| Crystal | Space group | Method | Remark | Formation energy [eV per atom] |
|---|---|---|---|---|
| monoclinic PbCd₄Te₅ | C2/m | GGA-PBEsol | - | -0.29 |
| PtCu | Cmmm | PW91 | - | -0.10 |
| hexagonal DyLaNi₈B₂ | P6/mmm | GGA-PBE | - | -0.48 |
| rhombohedral Rb₂CdSe₂O₆ | R-3m | revTPSS | - | -1.26 |
| trigonal ordered In₀.₅Ga₀.₅Sb | P3m1 | GGA-PBEsol | - | -0.07 |
| tetragonal NaAgSc₂Te₄ | P4/mmm | GGA-PBEsol | - | -0.82 |
| monoclinic ordered Mg₀.₃₇₅Zn₀.₆₂₅S | Pm | r²SCAN | - | -1.22 |
| trigonal SnGeSSe₃ | P3m1 | rev-vdW-DF2 | doubtful: it includes the strain energy of another functional's geometry | -0.25 |
| Pb2RuZrO6 | I4/m | MACE-MPA-0 (machine-learned potential) | - | -1.86 |
| tetragonal ZrCoAs | P-42m | DFT-LDA | doubtful: it includes the strain energy of another functional's geometry | -0.49 |
| tetragonal CoNiSi₄ | P4/mmm | GGA-PBE | doubtful: it includes the strain energy of another functional's geometry | -0.41 |
| hexagonal KScSiO₄ | P6₃ | DFT-LDA | doubtful: it includes the strain energy of another functional's geometry | -3.12 |